According to DFT (r2SCAN), Ba2NiGe2 (P21/m) has a formation energy of -0.55 eV/atom. According to DFT (r2SCAN), FeNi5Ga2 (P4/mmm) has a formation energy of -0.26 eV/atom. At the DFT (r2SCAN) level, AcCuSe2 (P21/c) shows a formation energy of -1.54 eV/atom. At the DFT (r2SCAN) level, ScZr2TaSnC3 (P63mc) shows a formation energy of -0.89 eV/atom. At the hybrid DFT (HSE06) level, MgFeGe2O6 (R3) shows a formation energy of -1.93 eV/atom. At the DFT (r2SCAN) level, AgAlP2S6 (C2) shows a formation energy of -0.53 eV/atom. According to DFT (r2SCAN), NaScTi2Se2S4 (C2/m) has a formation energy of -1.62 eV/atom. According to r2SCAN+rVV10, Ga3AlO6 (Pna21) has a formation energy of -2.43 eV/atom. According to r2SCAN+rVV10, Ta35AgTe5Se5 (I4) has a formation energy of -0.22 eV/atom. At the DFT (r2SCAN) level, RbZn4SbTe3O16 (P2/m) shows a formation energy of -1.37 eV/atom. At the DFT (r2SCAN) level, SrRh (Pm-3m) shows a formation energy of -0.01 eV/atom. According to DFT (r2SCAN), ReCo3Ge5Te3 (Pc) has a formation energy of 0.03 eV/atom. According to DFT (r2SCAN), CeZrC2 (R-3m) has a formation energy of -0.54 eV/atom. At the r2SCAN+rVV10 level, Rb2CaHfO4 (Pbcm) shows a formation energy of -2.90 eV/atom. According to r2SCAN+rVV10, PdS2 (palladium disulfide) (P-1) has a formation energy of -0.33 eV/atom. When PdS2 (Pbca) is measured, the formation enthalpy is -19.4 kcal/mol (298 K). According to DFT (r2SCAN), Rb2Ba3Mo3Re2O20 (I41/a) has a formation energy of -2.47 eV/atom.